compound & case & theory & remark & result \\
\hline
amorphous In-Zn oxide (In:Zn = 2:1) & In atom (bonded to 6 O; 2.58 Å from the defect) at an O vacancy with one H 4.4 Å away (charge -1; as H on metal; the missing O was bonded to 2 In and 2 Zn; the metals nearest to the vacant site are In at 1.8 Å, In at 2.0 Å, Zn at 2.2 Å, Zn at 3.2 Å and In at 3.5 Å) & LAK on r²SCAN geometries & such values missed their lab check, which had only other elements; a learned potential made the glass; the structure isn't a minimum in HSE06; it may ionize in a larger cell; metals trap two of the electrons, and in HSE06 such forms are almost never as stable as charge +1 & indium-115 quadrupolar coupling C_Q -124 MHz \\
amorphous In-Ga-O with In:Ga = 2:1 & In atom (bonded to 5 O; to 6 O without the defect; 2.28 Å from the defect) at an O vacancy (charge +2; the missing O was bonded to 2 In and 1 Ga; nearest metals Ga at 2.1 Å, In at 2.3 Å, In at 2.4 Å, In at 3.4 Å and In at 3.6 Å) & LAK on r²SCAN geometries & such values missed their lab check, which had only other elements; a learned potential made the glass & indium-115 quadrupolar coupling C_Q 109 MHz \\
amorphous In-Zn-O with In:Zn = 5:1 & In atom (bonded to 5 O; 2.82 Å from the defect) at interstitial H (charge +1; as a hydroxyl; nearest metals In at 2.6 Å, In at 2.6 Å, In at 2.6 Å, In at 2.8 Å and In at 3.4 Å) & DFT-r2SCAN & such values missed their lab check, which had only other elements; a learned potential made the glass & indium-115 quadrupolar coupling C_Q 227 MHz; electric-field-gradient (EFG) asymmetry η 0.39 \\
non-crystalline In2O3 & In atom (bonded to 6 O; 2.50 Å from the defect) at interstitial H (charge +1; as a hydroxyl; nearest metals In at 2.4 Å, In at 2.4 Å, In at 2.5 Å, In at 2.7 Å and In at 3.5 Å) & DFT-r2SCAN & such values missed their lab check, which had only other elements; a learned potential made the glass; the structure isn't a minimum in HSE06 & indium-115 quadrupolar coupling C_Q 93 MHz; electric-field-gradient (EFG) asymmetry η 0.23 \\
a-InGaZnO (In:Ga:Zn = 3:2:1) & In atom (bonded to 6 O; 3.97 Å from the defect) at an O vacancy holding one H (charge -1; as H on metal; the missing O was bonded to 1 In, 1 Ga and 1 Zn; nearest metals In at 1.9 Å, Ga at 2.0 Å, Zn at 2.4 Å, In at 2.5 Å and Ga at 3.0 Å) & DFT-r2SCAN & such values missed their lab check, which had only other elements; a learned potential made the glass; it may ionize in a larger cell; metals trap two of the electrons, and in HSE06 such forms are almost never as stable as charge +1; includes a lasting rearrangement of the glass; the sign means little, as η is near 1 & indium-115 quadrupolar coupling C_Q -210 MHz; electric-field-gradient (EFG) asymmetry η 0.99 \\
amorphous In-Ga oxide (In:Ga = 3:1) & In atom (bonded to 6 O at 2.07 to 2.35 Å), defect-free, quenched sample 5 & r²SCAN with semicore states & such values missed their lab check, which had only other elements; a learned potential made the glass & indium-115 quadrupolar coupling C_Q -224 MHz \\
a-InGaZnO (In:Ga:Zn = 4:1:1) & In atom (bonded to 5 O; 3.30 Å from the defect) at interstitial H (charge -1; as H on metal; nearest metals Zn at 1.7 Å, In at 1.8 Å, Ga at 2.8 Å, In at 3.3 Å and In at 3.4 Å) & HSE06 on r²SCAN geometries & such values missed their lab check, which had only other elements; a learned potential made the glass; usually not the lowest form at this charge; the sign means little, as η is near 1 & indium-115 quadrupolar coupling C_Q 123 MHz \\
amorphous In-Ga oxide (In:Ga = 1:2) & In atom (with a share of the trapped electrons; neighbours O at 2.17, 2.19, 2.20 and 2.25 Å; nearest metal In at 2.94 Å; 1.91 Å from the defect) at an O vacancy holding one H (charge -1; as H on metal; the missing O was bonded to 2 In and 1 Ga; nearest metals In at 1.9 Å, In at 1.9 Å, Ga at 1.9 Å, In at 3.3 Å and Ga at 3.5 Å) & HSE06 on r²SCAN geometries & such values missed their lab check, which had only other elements; a learned potential made the glass; metals trap two of the electrons, and in HSE06 such forms are almost never as stable as charge +1 & indium-115 quadrupolar coupling C_Q 288 MHz; electric-field-gradient (EFG) asymmetry η 0.50 \\